Computed values

| crystal | system | method | remark | result |
|---|---|---|---|---|
| surface reaction SiI2N(C(CH3)(NCH3))(CH3)(ads) → Me-amd(ads) + SiI2(ads) on NiSi(111) (Ni/Si termination) | Me-amd: N,N'-dimethylacetamidinate | harmonic transition-state theory on RPBE//rev-vdW-DF2 | only an estimate, as no saddle converged | log10 of the rate constant of the forward reaction in s⁻¹ at 200 °C 7.4; log10 of the rate constant of the forward reaction in s⁻¹ at 300 °C 8.4; log10 of the rate constant of the forward reaction in s⁻¹ at 400 °C 9.0 |
| the reaction Al(N(CH3)2)Cl* → Al(N(CH3)2)* + Cl* on Al/Ir-terminated IrAl(110) | - | harmonic transition-state theory on rev-vdW-DF2 | this method missed its lab check on barriers | log10 of the rate constant of the forward reaction in s⁻¹ at 200 °C 4.8; log10 of the rate constant of the forward reaction in s⁻¹ at 300 °C 6.4; log10 of the rate constant of the forward reaction in s⁻¹ at 400 °C 7.5; log10 of the reverse rate constant in s⁻¹ at 300 °C, per site at unit coverages 10.9 |